r²SCAN gives interstitial fluorine at the Σ3 (112)[1-10] symmetric tilt GB in RhAl (CsCl structure type) (areal solute density 1/0.87 nm⁻²) (remark: not checked against measurements) an E<sub>seg</sub>,min (bulk interstitial reference in RhAl, negative = bound) of -1.61 eV.